Calculations on BaSe3 in No. 7 with r2SCAN+rVV10 yield a bulk modulus B0 of 28 GPa. Calculations on PrEuCuS3 in No. 62 with r2SCAN yield a bulk modulus B0 of 71 GPa. Calculations on Mg2ZnGa5 in No. 55 with r2SCAN yield a bulk modulus B0 of 61 GPa. Calculations on Ti4InBiN2 in P-6m2 with r2SCAN yield a bulk modulus B0 of 136 GPa. With r2SCAN+rVV10, we obtain for La3BiO in No. 221 a bulk modulus B0 of 77 GPa. With r2SCAN, we obtain for Ti4MnSb2 in No. 140 a bulk modulus B0 of 84 GPa. Calculations on Ti6Sn2O in No. 164 with r2SCAN yield a bulk modulus B0 of 132 GPa. Calculations on La2Rh3Al5 in Ibam with r2SCAN yield a bulk modulus B0 of 108 GPa.